Simulation summary

Calculations on a (110) slab of VMn2C (vanadium manganese carbide) (No. 62) with DFT (r2SCAN) yield a WF of 4.15 eV.
With DFT (r2SCAN), we obtain for a (201) slab of VMn4B3 (vanadium manganese boride) (No. 140) a WF of 4.28 eV.
With DFT (PBEsol), we obtain for the (103) surface of YCoC (P42/mmc) a WF of 3.29 eV.
Calculations on a (11-23) slab of TlZn2AuO4 (thallium zinc gold oxide) (No. 166) with DFT (r2SCAN) yield a WF of 5.92 eV.
Calculations on a (103) slab of Sc3GeSe2 (No. 71) with DFT (r2SCAN) yield a WF of 3.39 eV.
With DFT (r2SCAN), we obtain for a (011) slab of TmB12C2 (No. 74) a WF of 4.50 eV.
With DFT (r2SCAN), we obtain for a (411) slab of Ca4MgPdSi2 (calcium magnesium palladium silicide) (No. 140) a WF of 2.92 eV.
With DFT (PBEsol), we obtain for a (111) slab of Mo4CH2 (No. 55) a WF of 4.32 eV.
Calculations on a (11-20) slab of Ti2Sn intermetallic (No. 194) with DFT (r2SCAN) yield a WF of 4.29 eV.
With DFT (r2SCAN), we obtain for a (10-10) slab of ScV2Re3C4 (scandium vanadium rhenium carbide) (No. 194) a WF of 4.33 eV.
Calculations on a (001) slab of Nb8Mn12Be3Al intermetallic (No. 10) with DFT (r2SCAN) yield a WF of 3.88 eV.
Calculations on the (101) surface of NaCdBi (Pnma) with r2SCAN+rVV10 yield a WF of 3.40 eV.